compound, symmetry, method, Pb phonon band center [cm⁻¹], Cd phonon band center [cm⁻¹], O phonon band center [cm⁻¹], Cl phonon band center [cm⁻¹]
PbCdOCl2, P21/c, r2SCAN, 75, 113, 386, 144